Calculated properties

[r²SCAN] La5Mg [P4/mmm, #123]: reflectance (450 nm) = 67 %, reflectance (550 nm) = 62 %, reflectance (633 nm) = 63 %, reflectance (650 nm) = 64 %
[r²SCAN] Ca2Zn15In2 [R-3m, #166]: reflectance (450 nm) = 75 %, reflectance (550 nm) = 73 %, reflectance (633 nm) = 72 %, reflectance (650 nm) = 71 %
[r²SCAN] Ag3Ga2Sn2 [P-1]: reflectance (450 nm) = 71 %, reflectance (550 nm) = 71 %, reflectance (633 nm) = 74 %, reflectance (650 nm) = 75 %
[r²SCAN] La2YPt9 [R-3m]: reflectance (450 nm) = 54 %, reflectance (550 nm) = 57 %, reflectance (633 nm) = 61 %, reflectance (650 nm) = 61 %